DFT results

* 4H-SiC, complex formed by titanium incorporated on the silicon sublattice and the nitrogen interstitial, 4H polytype, charge -1, Cs symmetry, local vibrational mode: the 2nd highest of 4, an asymmetric Si-N-Ti stretch: r2SCAN KE(defect N)/KE(mode) 0.44, fraction of the mode's kinetic energy on a C atom 1.38 Å from the defect's N atom 0.32, fraction of the mode's kinetic energy on a Si atom 1.62 Å from the defect's N atom 0.13, inclination to the c axis of the motion of the nitrogen atom in the defect 54 °
* Cl substituting for one Ru atom 2.3 Å beneath the stepped Ru(10-15) surface: RPBE on rescaled rev-vdW-DF2 geometries (remark: the same calculation in rev-vdW-DF2 missed its lab check on pure metals; metastable, as the impurity lies over 1 eV lower away from the site) substitution energy of Cl for Ru (Cl referenced to gas-phase HCl minus ½ H2, Ru to solid Ru) 4.66 eV, solute segregation energy (zero at the corresponding site 3.9 Å deep, negative where this site is more stable) -0.09 eV
* a-SiO2 with a surface Si-CH3 concentration of 4.1 × 10¹⁴ cm⁻², etch step (*O)2Si(CH3)2 + H2O(g) → (*O)2Si(CH3)(OH) + CH4(g) (H2O replacing CH3), attack on the 1.85 Å bond of the Si with pre-reaction bonds to O (1.64, 1.65 Å) and C (1.84, 1.85 Å), in a cell of 1.45 nm²: HSE06-D3(BJ)//r2SCAN+rVV10 with a CCSD(T) cluster correction (remark: not checked against measurements; a better way to the gas may need less; may include the release of crowding strain; one patch of a glass that a learned potential made; one site of one small amorphous model) desorption energy of the gas-phase product 0.28 eV
* gas-phase dissociation WOCl4(PMe3) → WOCl4 + PMe3: r2SCAN-D4//ωB97X-D3(BJ) (remark: not checked against measurements) bond dissociation energy at 0 K 1.03 eV
* anatase TiO2 co-doped with 1 Ga and 1 Ta on Ti sites per 8 formula units, lowest-energy config. found, stress σ = 0: r2SCAN+rVV10 (remark: this method missed its lab check; these methods wrongly put other TiO2 phases below rutile) ΔE_tot w.r.t. the rutile-type phase 11.1 meV per formula unit
* e + Fe(CO)(NO)2 → NO + Fe(CO)(NO)+ + 2e (dissociative ionization, gas phase): PBE0-D3(BJ)//ωB97X-D3(BJ) (remark: not checked against measurements; a ground state's spin is unsure) thermodynamic energy threshold E_thr at 0 K 9.35 eV
* fcc rhodium (100) surface with one adsorbed tantalum atom per cell, slab supercell with a 116 Å² surface area per side: r2SCAN + Boltzmann transport (remark: this method missed its lab check) diffuse scattering fraction 1 - p (0 for specular scattering) 0.548, excess resistivity × film thickness per surface, thick-film limit 3.65 μΩ cm nm, diffuse scattering cross-section per defect, σ_diff 16.1 Å², ρt (defective) − ρt (clean), scaled to an areal defect density of 1 nm⁻² 1.07 μΩ cm nm
* the gas-phase dissociative electron attachment e⁻ + P(CF3)3 → P(CF3)2 + CF3⁻: B2GP-PLYP-D3(BJ)//ωB97X-D3(BJ) (remark: not checked against measurements) thermodynamic energy threshold E_thr at 0 K 1.17 eV
* gaseous Sn(NH2)3, name: triamidotin: binary-encounter-Bethe (BEB) theory on Hartree-Fock orbitals with an ωB97M-V threshold (remark: not checked against measurements) electron-impact TICS at 50 eV 11.0 Å², electron-impact TICS at 70 eV 11.6 Å², electron-impact TICS at 100 eV 11.2 Å², electron-impact TICS at 200 eV 8.84 Å², electron-impact TICS at 500 eV 5.15 Å², electron-impact TICS at 1000 eV 3.11 Å²
* m-ZrO2, complex formed by the fluorine interstitial and the hydrogen interstitial, energetically preferred configuration in each charge state: HSE06 (remark: not checked against measurements) formation energy change ΔE_form of the defect in charge state 0 for a -1.5% hydrostatic change in cell volume 82 meV, formation energy change ΔE_form of the defect in charge state 0 for a +1.5% hydrostatic change in cell volume -68 meV, strain-induced shift in formation energy under -2% in-plane biaxial strain on (001), charge state q = 0 35 meV, strain-induced shift in formation energy under +2% in-plane biaxial strain on (001), charge state q = 0 -6 meV, ΔE_f (q = 0) at -1% strain under uniaxial stress along [100] -27 meV, ΔE_f (q = 0) at +1% strain under uniaxial stress along [100] 22 meV
* cleavage of the ZnCl–NC4H8 bond in gas-phase ZnCl(NC4H8), ligand: pyrrolidino: PBE0-D3(BJ)//ωB97X-D3(BJ) (remark: not checked against measurements) bond dissociation energy at 0 K 2.63 eV
* gas-phase reaction Ga(SiMe3)Cl2 → GaCl2 + SiMe3: a collision-limit estimate on r2SCAN-D4//PBE0-D3(BJ) (remark: not checked against measurements) upper-limit estimate of log10(k_∞ / s⁻¹) at T = 200 °C -13.3, upper-limit estimate of log10(k_∞ / s⁻¹) at T = 300 °C -7.8, upper-limit estimate of log10(k_∞ / s⁻¹) at T = 400 °C -3.9
* clean Mo(110), tetrakis(dimethylamido)hafnium adsorbed on a full inhibitor layer of butanal (bound by butanal → C4H7O* + ½ H2; 5.9 per nm²), less one molecule per cell,, lateral cell area 1.54 nm², under 10 Pa of gas: transition-state theory on rev-vdW-DF2//r2SCAN+rVV10 (remark: not checked against measurements; with estimated vibrations) log10 of the equilibrium fractional coverage by the intact molecule at 250 °C, ignoring reactions -10.0
* C vacancy close to the SiO2/4H-SiC interface, SiO2 covering both polar faces of the 4H-SiC, 4H-SiC(0001)/SiO2, Si face, interface 1, 1.3 Å inside the SiC, site coordination 4 Si: HISS (remark: one site in one model; shallow levels aren't counted; the defect moves or rebonds away from this site; includes a wider rearrangement of the stack) equilibrium charge state for E_F = E_VBM of 4H-SiC 2 e, equilibrium charge state at E_F = E_C in 4H-SiC -2 e
* V in Im-3m, interstitial C, most stable site, C next to 6 V, C taken from diamond: RPBE on rescaled r2SCAN geometries (remark: the same calculation in r2SCAN missed its lab check on heats of solution; run without spin, though r2SCAN would give the crystal moments) E_sol (no ZPE) -1.03 eV
* wurtzite GaN with Yb on 4.17% of the cation sites, stress-free, one quasi-random Ga46Yb2N48 cell, lowest unconstrained path found for polarization reversal in 48 formula units: HSE06 on r2SCAN+rVV10 geometries (remark: not checked against measurements) transition-state energy for polarization switching, relative to the initial polar state 104.5 meV per formula unit